r2SCAN on r2SCAN+rVV10 geometries predicts that a surface Si atom (bonded to O and 2 Ge, and to O of the adsorbate; 1.2 Å below the adsorbate-free surface's top heavy atom) beside adsorbed atomic O on Si0.5Ge0.5(100) slab with one Si-bound OH and one Ge-bound H per dimer, alternating between the two sides of the row (coverage 0.82 per nm²) (remark: one random arrangement of the alloy; a bond of the surface opens) has a Q_Bader of Si (ground state) of 1.90 e and a final-state Bader charge of Si, including the core-hole charge of 1.42 e. binary-encounter-Bethe (BEB) theory on G0W0 levels//ωB97X-D3(BJ) gives gaseous ZnCl(O2CH) (name: chloro(formato)zinc) (remark: not checked against measurements) an E(σ_max) for electron-impact ionization of 93 eV.